{"compound": "zinc-blende CdTe", "space_group": "F-43m", "system": "Ti on Cd's site, in its lowest form at each charge", "method": "HSE06", "remark": "not checked against measurements", "transition level above valence band (+1/0) [eV]": 0.73, "pressure coefficient of the transition level's height above the valence band (+1/0) [meV/GPa]": -6, "pressure coefficient of the transition level's depth below the conduction band (+1/0) [meV/GPa]": 92}
{"compound": "ordered Hf0.5Zr0.5O2", "space_group": "Pc, monoclinic", "system": "H interstitial neighboring substitutional Ta on the Hf site, net spin 1 μB at charge -1 and 0 μB at charge -2, in a metastable form at charge -2", "method": "r²SCAN", "remark": "from an extrapolated curve; such barriers missed their lab check, and real ones can be far lower", "Marcus capture barrier (electron capture at charge -1) [eV]": 0.18}
{"compound": "Al(CH3)Cl2* → Al(CH3)Cl* + Cl* on Rh(100)", "method": "harmonic transition-state theory on r²SCAN+rVV10//rev-vdW-DF2", "remark": "the same calculation in rev-vdW-DF2 missed its lab check on barriers", "log10 of the forward rate constant in s⁻¹ (200 °C)": 11.9, "log10 of the forward rate constant in s⁻¹ (300 °C)": 12.0, "log10 of the forward rate constant in s⁻¹ (400 °C)": 12.1, "log10 of the backward rate constant in s⁻¹ (300 °C, per site at unit coverages)": 7.4, "log10 of the reaction probability per collision from the gas (300 °C)": 0.0}
{"compound": "Si-O hydrolysis step in acidic wet etching of SiO2 (modeled by the SiF3-OSiH3 cluster) with aqueous H3O⁺", "system": "2 further explicit waters, etchant at 1 mol/L, associative path", "method": "ωB97M-V/SMD//B3LYP-D4", "remark": "this method missed its lab check; probably too high, as the hydronium must stay beside the bond", "gas-phase electronic part of the Gibbs energy barrier at 25 °C [kJ/mol]": 126.8, "continuum solvation part of the Gibbs energy barrier at 25 °C [kJ/mol]": -111.5, "zero-point part of the Gibbs energy barrier at 25 °C [kJ/mol]": 0.2, "thermal enthalpy part of the Gibbs energy barrier at 25 °C [kJ/mol]": -3.6, "entropic (-TΔS) part of the Gibbs energy barrier at 25 °C [kJ/mol]": 56.3}
{"compound": "hydroxylated (101) face of α-cristobalite SiO2 with 4.9 OH nm⁻² present as single silanols", "system": "band of the rock of CH3 bonded to C (mixed with the C-C stretch of CH3 bonded to C; 2 modes per cell) at the reacting site after the step O-H* + Ru(EtCp)(dmpd) → O-Ru(EtCp)* + Hdmpd (dmpd = 2,4-dimethylpentadienyl), 1.6 nm² cell", "method": "PBEsol", "remark": "not checked against measurements; the product may have lower forms; rough, from few k-points", "infrared intensity (per cell, summed over both in-plane directions) [km/mol]": 9.3}
{"compound": "TiO2(001) (anatase, hydroxylated, terminal OH at 4.7 nm⁻²)", "system": "surface Ti atom (bonded to 4 O, and to O of the adsorbate; 1.6 Å below the adsorbate-free surface's top heavy atom) beside intact adsorbed butanal, coverage 0.78 per nm²", "method": "HSE06 ΔSCF on r²SCAN+rVV10 geometries", "remark": "the real surface's full reconstruction is left out; at best metastable, as a reacted form is lower; a bond of the surface opens; less sure for a transition metal in a compound", "core-level Ti 2p3/2 binding-energy shift (relative to the substrate's own line) [eV]": -0.44}
{"compound": "amorphous indium-gallium oxide (1:5 In:Ga)", "system": "O atom (bonded to 2 Ga; to 1 In and 2 Ga without the defect; 3.68 Å from the defect) at interstitial H (charge +1; as a hydroxyl; nearest metals Ga at 2.4 Å, Ga at 2.5 Å, Ga at 2.7 Å, Ga at 2.7 Å and In at 3.5 Å)", "method": "r²SCAN", "remark": "not checked against measurements; a learned potential made the glass; includes a lasting rearrangement of the glass; without the cell's charged background, about 0.2 eV higher per unit of positive charge; with the core hole its sign may differ", "initial-state O 1s binding-energy shift (relative to its element's mean in the defect-free film) [eV]": -0.41, "initial-state O 1s binding-energy shift (relative to the same atom without the defect) [eV]": -0.66}
{"compound": "extra C atom at an interstitial site near the amorphous Al2O3/amorphous InGaZn4O7 interface", "system": "5.5 Å into the amorphous Al2O3 from interface 2, bonded to 1 Al + 2 O at charge +2", "method": "r²SCAN", "remark": "one site in one model; shallow levels aren't counted", "stable charge across the gap of amorphous InGaZn4O7 [e]": 2}